Calculated properties

Within HISS, an N dangling bond (backed by two Si) near the interface of Si3N4 on GaN(1-100) (3.4 Å into the amorphous Si3N4 from interface 2) (remark: one site in one model; the same calculation in HSE06 missed its lab check) is found to have a defect transition level (+1/0) above E$_V$ of GaN of 2.34 eV and a defect transition level (0/-1) above E$_V$ of GaN of 2.69 eV.

Within HSE06, S on N's site with added H near the interface of SiO2 on the polar faces of GaN (depth 3.9 Å in the GaN, Ga-polar (0001) face against SiO$_2$, interface 1) (remark: one site in one model; one charge is only metastable; this method missed its lab check) is found to have a defect transition level (+2/+1) above E$_V$ of GaN of 3.27 eV.